PBEsol+U predicts that Cd$_{2}$MgZn$_{3}$Te$_{6}$ (P1) (remark: doubtful: it includes the strain energy of another functional's geometry) has a mixing energy relative to CdZn$_{2}$Te$_{3}$ and CdMg$_{2}$Te$_{3}$ in the Cc structure of 5.573 meV/atom.